Computed values

Formula; Symmetry; System; Method; Remark; Work function [eV]
hexagonal Ga3FeNb2(10-10) slab; No. 194; film thickness 4.4 Å; HSE06; -; 4.01
Pd2Sr3Ge4; -; film, in (110) orientation,, film thickness ~8 Å, plane indexed on the ordered lattice, Pt replacing the outermost Pd atoms; vdW-DF3-opt2; -; 3.73
monoclinic bismuth dioxide(001) slab; No. 15; film thickness 9.3 Å; PBEsol; -; 6.39
Nb2CN; P-6m2; (11-20) surface, 7.5 Å film; HSE06; -; 4.02
tetragonal RuWTa4(110) slab; No. 123; film thickness 6.8 Å; r2SCAN+SOC; -; 4.68
tetragonal AlAuTa2(100) slab; No. 139; film thickness 9.7 Å; r2SCAN; -; 4.24
InSe2; -; neutral selenium-site vacancy (V_Se) (next to 3 In) in a sheet, 24-atom simulation cell; r2SCAN+D3(BJ)-ATM; doubtful; 6.19
tetragonal Co8V(110) slab; No. 139; film thickness 15.7 Å; PBEsol; doubtful; 4.73